Calculated properties

| Formula | System | Theory | Remark | Result |
|---|---|---|---|---|
| non-crystalline RuO2 skin on Ru(0001) carrying 3.8 OH groups per nm² (native oxide of ruthenium, modelled) | reaction O-H* + HfCpCl3 → O-Hf(C5H5)Cl2* + HCl (HfCpCl3 = trichloro(cyclopentadienyl)hafnium), 1.57 nm² of surface per supercell | r2SCAN+rVV10 | not checked against measurements; one patch of a glass that a learned potential made; other bonds change too | ΔE, separated reactants → separated products -0.65 eV |
| a-HfO2 with an OH site density of 6.7 sites/nm² | reaction [C4H9S]* + LaCp3 → C5H5* + [C4H9S]La(C5H5)2* (LaCp3 = tris(cyclopentadienyl)lanthanum) at a full inhibitor layer of butanethiol (bound by BuSH + OH* → C4H9S* + H2O; 3.3 per nm²), 1.19 nm² of surface per supercell | optB88-vdW//r2SCAN+rVV10 | not checked against measurements; one patch of a glass that a learned potential made | ΔE, separated reactants → separated products 1.78 eV |
| bare CoSi2(111), ending in a Si-Co-Si trilayer | reaction [C4H9S]* + MoCl5 → Cl* + [C4H9S]MoCl4 at a full inhibitor layer of butanethiol (bound by BuSH → C4H9S* + H*; 3.6 per nm²), 1.10 nm² cell | rev-vdW-DF2//r2SCAN+rVV10 | not checked against measurements; other bonds change too | reaction energy to the adsorbed products, relative to the separated reactants -0.72 eV; ΔE, separated reactants → separated products 0.21 eV |
| clean TiN(100) | reaction RuO4 → RuO3* + O* at a full inhibitor layer of diethyl sulfide (bound by Et2S → C2H5S* + C2H5*; 2.2 per nm²), less one molecule per cell,, 1.78 nm² of surface per supercell | rev-vdW-DF2//r2SCAN+rVV10 | not checked against measurements; other bonds change too | reaction energy to the adsorbed products, relative to the separated reactants -6.65 eV |
| clean Ru(0001) surface | reaction Ru(tmm)(CO)3 → Ru(tmm)(CO)3* (between the inhibitors; Ru(tmm)(CO)3 = tricarbonyl(trimethylenemethane)ruthenium) at a full inhibitor layer of butylamine (bound by BuNH2 → C4H10N* + ½ H2; 2.5 per nm²), 1.57 nm² of surface per supercell | optB88-vdW//r2SCAN+rVV10 | not checked against measurements; the inhibitors move aside, over an unknown barrier | reaction energy to the adsorbed products, relative to the separated reactants -2.25 eV |
| (101) surface of α-cristobalite SiO2 at a coverage of 4.9 NH2 nm⁻² | reaction N-H* + HfCp(NMe2)3 → N-Hf(C5H5)(NMe2)2* + HNMe2 (HfCp(NMe2)3 = (cyclopentadienyl)tris(dimethylamido)hafnium), 1.63 nm² of surface per supercell | rev-vdW-DF2//r2SCAN+rVV10 | not checked against measurements; the slab has a lower form; the surface is metastable, as it has a lower form | reaction energy to the adsorbed products, relative to the separated reactants -0.64 eV; ΔE, separated reactants → separated products -0.51 eV; reaction energy between isolated reactants and isolated products, surface annealed -0.63 eV; energy required to desorb the gaseous product 0.13 eV |
| clean W(110) surface | reaction [C6H6N]* + MoF6 → F* + [C6H6N]MoF5* at a full inhibitor layer of aniline (bound by aniline → C6H6N* + ½ H2; 2.7 per nm²), 1.48 nm² of surface per supercell | optB88-vdW//r2SCAN+rVV10 | not checked against measurements | reaction energy to the adsorbed products, relative to the separated reactants -1.78 eV |
| β-Si3N4(0001) slab with coverages of 6.0 nm⁻² for Si-H and 6.0 nm⁻² for NH | reaction Si-H* + HfCp(NMe2)3 → Si-Hf(C5H5)(NMe2)2* + HNMe2 (HfCp(NMe2)3 = (cyclopentadienyl)tris(dimethylamido)hafnium), 1.50 nm² of surface per supercell | ωB97M-V//r2SCAN+rVV10 | not checked against measurements | ΔE, separated reactants → separated products 0.69 eV |
| a-InGaZnO4 with an OH site density of 6.9 sites/nm² | reaction O-H* + MoF6 → O-MoF5* + HF (with that O pulled off the surface in the product's settled form), 1.16 nm² of surface per supercell | ωB97M-V//r2SCAN+rVV10 | not checked against measurements; one patch of a glass that a learned potential made; the slab has a lower form | reaction energy between isolated reactants and isolated products, surface annealed -1.18 eV |
| bare Cu(111) | reaction [C2H3O2]* + HfCp2Me2 → Me* + [C2H3O2]Hf(C5H5)2Me* (HfCp2Me2 = bis(cyclopentadienyl)dimethylhafnium) at a full inhibitor layer of acetic acid (bound by AcOH → C2H3O2* + ½ H2; 6.7 per nm²), less one molecule per cell,, 1.48 nm² cell | r2SCAN+rVV10 | not checked against measurements | reaction energy to the adsorbed products, relative to the separated reactants -1.45 eV |
| wurtzite CoO(0001) with 5.7 bridging OH per nm² (a model of cobalt's native oxide), carrying the product of MoOF4 → MoOF3* + F* | reaction MoOF3* + H2 → MoHOF2* + HF, 1.40 nm² of surface per supercell | HSE06-D3(BJ)//r2SCAN+rVV10 | not checked against measurements; the precursor's own reaction is doubtful | reaction energy between isolated reactants and isolated products, surface annealed 0.86 eV |
| hydrogen-passivated Si0.5Ge0.5(100)-(2×1) surface with a single H on every dimer atom | reaction Si-H* + SiH3Cl → Si-SiH3* + HCl, 1.22 nm² of surface per supercell | optB88-vdW//r2SCAN+rVV10 | not checked against measurements; one random arrangement of the alloy | reaction energy to the adsorbed products, relative to the separated reactants 0.43 eV; ΔE, separated reactants → separated products 0.56 eV; energy required to desorb the gaseous product 0.13 eV |